First-principles data

| crystal | method | remark | d(log moment)/d(log volume) | bulk modulus of elasticity [GPa] |
|---|---|---|---|---|
| CsCl-type PrCd | DFT (r2SCAN) | 4f moments left out | 0.30 | 50.4 |